DFT results

crystal, symmetry, functional, magnetic moment [μB per atom]
Y5SnGe2, I4/mcm, r2SCAN, 0.1
Eu2SiSe4, P21/m, r2SCAN+rVV10, 2.0
Hf5Fe3, P4/mmm, r2SCAN, 0.5
CaGd2Te4, P2/m, r2SCAN+rVV10, 0.0
Fe3Ir3Ga2, Pmmm, r2SCAN, 0.0
Na3EuTi2Nb2O12, P1, r2SCAN, 0.3
C8H8Cu3Na2O16, P-1, r2SCAN+U+rVV10, 0.0
Yb2Cd(BO3)2, C2/m, r2SCAN, 0.0
HfTiFeRu, P4mm, r2SCAN, 0.0
V4GaAl, P4/mmm, r2SCAN, 0.0
NiFe2Br8, C2/m, r2SCAN+U+rVV10, 0.0
SrCu(OH)4·H2O, P2/c, r2SCAN+U, 0.1
TiCuSi, P-62m, r2SCAN, 0.0
FeRh6Zn, P4/mmm, r2SCAN, 0.0
La4RuSn3, Pmm2, r2SCAN, 0.1
Mn3Zn2N, P4132, r2SCAN, 0.0
TlCdUCl6, P-31c, r2SCAN+U, 0.3
Na4AgPd3O8, C2/m, r2SCAN, 0.0
AcPu2N4, Fd-3m, r2SCAN, 1.0
Ba6RhTe2I3, C2/m, r2SCAN+rVV10, 0.1
Cs2InCrF6, Fm-3m, r2SCAN+U, 0.0
CrRh3Ir6, P2_1/m, r2SCAN, 0.0
K2U2NpS6, C2/m, r2SCAN+rVV10, 0.8
Cr2VTe4, C2/m, r2SCAN, 1.3
PtO(PO4), C2/c, r2SCAN, 0.0
Ti5VRh4, P4/mmm, r2SCAN, 0.0
BaCa2Zn, P4/mmm, r2SCAN, 0.0
SrLaIrO6, P-31c, r2SCAN, 0.2
Cs3FeBr5, I4/mcm, r2SCAN+U+rVV10, 0.4
La2CoNi2, Immm, r2SCAN, 0.0
KNaMn2Cl6, C2/c, r2SCAN+U+rVV10, 0.0
HfTiCoIn, P4mm, r2SCAN, 0.5